DFT results

At the r²SCAN+rVV10 level, an atomically thin sheet of WSnS2Te2 (space group Cm) (1-layer-thick film) shows an average distance from each atom to its closest neighbor of 2.547 Å, a thickness t measured between outermost atomic centres of 3.461 Å, a unit-cell edge length a of 3.402 Å and a length of lattice vector b of 6.854 Å.

At the DFT-r2SCAN level, the (10-10) surface of Zr6GeSb2 (space group P-62m) (19.5 Å thick film) shows an average distance from each atom to its closest neighbor of 2.844 Å, a film thickness (nucleus to nucleus) of 17.80 Å and a closest atom–atom distance of 2.713 Å.

At the DFT-r2SCAN level, the (110) surface of HfTi3C2N2 (space group P4mm) (10.9 Å film) shows an average distance from each atom to its closest neighbor of 2.086 Å, a film thickness (nucleus to nucleus) of 9.025 Å and a closest atom–atom distance of 1.975 Å.

At the DFT-r2SCAN level, the (110) surface of Hf3ZnO (space group Cmcm) (6.4 Å thick film) shows an average distance from each atom to its closest neighbor of 2.277 Å, a film thickness (nucleus to nucleus) of 5.256 Å and a closest atom–atom distance of 2.097 Å.